DFT results

Within HSE06 (partly with r²SCAN force constants) + T-matrix and Boltzmann transport, Nb on In's site in zinc-blende InAs (F-43m) (charge +1, 1 unpaired electron, no free-carrier scattering, 1e20 defects/cm³, 300 K, relaxation-time approximation) (remark: the same calculation in r2SCAN missed its lab check on dopants that give free carriers; the defect's scattering is probably a little low; leaves out scattering by the defect's spin or reorientation; from a small supercell, whose images affect the defect strongly) is found to have a phonon frequency at 50% cumulative lattice thermal conductivity of 0.98 THz and a phonon mean free path (MFP) at which cumulative κ reaches 50% of the total of 370 nm.